Computed values

Compound  System  Functional  Remark  Result
Si(100)-2×1 with both atoms of every dimer capped by a single H  reaction Si-H* + HfCl4 → Si-Cl* + HfHCl3 (ligand's swap with surface hydrogen), periodic surface cell, 1.18 nm²  ωB97M-V//r2SCAN+rVV10  not checked against measurements  E_ads before reaction (negative = bound) -0.55 eV; reaction energy after desorption of the gaseous product, relative to the separated reactants 1.08 eV; energy of the adsorbed products relative to the separated reactants, before desorption 0.34 eV; product desorption energy 0.74 eV
hydroxylated α-cristobalite SiO2(101) with 4.9 single silanols per nm²  reaction O-H* + AlMe3 → O-AlMe2* + CH4 (first ligand exchange), periodic surface cell, 1.63 nm²  HSE06-D3(BJ)//r2SCAN+rVV10  not checked against measurements  E_ads before reaction (negative = bound) -1.11 eV; reaction energy after desorption of the gaseous product, relative to the separated reactants -2.40 eV; energy of reaction from isolated reactants to isolated products, at the best site identified -2.65 eV; energy of the adsorbed products relative to the separated reactants, before desorption -2.58 eV; product desorption energy 0.18 eV